We ran r2SCAN meta-GGA on Sn substituting for Ir at the Σ3 (112)[1-10] symmetric tilt grain boundary in CsCl-type IrAl (one solute atom per 0.88 nm²) (remark: not checked against measurements) and found that its segregation energy from a substitutional site in bulk IrAl (negative if bound) (most stable site) is -1.61 eV.